Simulation summary

With LDA, we obtain for Al-site Cd in Al2C (space group No. 164) (1 in 18) a density of states within about 0.4 eV of the Fermi energy of 0.184 states/eV per atom.
Calculations on MgSc5CuNi5 (space group No. 8) with HSEsol yield a density of states within about 0.4 eV of the Fermi energy of 0.495 states/eV per atom.
With r2SCAN, we obtain for a neutral Zn vacancy defect (site 2 of 3) in Ir6Zn5Ge (space group No. 65) (36-atom cell) a density of states within about 0.4 eV of the Fermi energy of 0.585 states/eV per atom.
With HSE06, we obtain for a neutral W vacancy defect (next to 1 Ge and 9 Si) in VW4Ge2Si8 (space group No. 42) (45-atom cell) a density of states within about 0.4 eV of the Fermi energy of 0.220 states/eV per atom.
Calculations on beta-W with HSE03 yield a density of states within about 0.4 eV of the Fermi energy of 0.321 states/eV per atom.
With r2SCAN+rVV10, we obtain for W-site Mo in WCrO4 (space group No. 65) (1 in 4) (remark: not the ground state; doubtful: the cells may differ in a second way, such as a distortion that only some of them made, so their differences needn't come from the stated change) a density of states within about 0.4 eV of the Fermi energy of 0.155 states/eV per atom, a degree of spin polarisation around EF of 52.58 % and a total spin magnetic moment of the cell of 14 Bohr magnetons.
Calculations on La9Ga4 (space group No. 87) with HSE06 yield a density of states within about 0.4 eV of the Fermi energy of 0.737 states/eV per atom.
Calculations on Pd-site W in MoSi2-type Ti2Pd (11.1% W) with r2SCAN+SOC yield a density of states within about 0.4 eV of the Fermi energy of 0.751 states/eV per atom.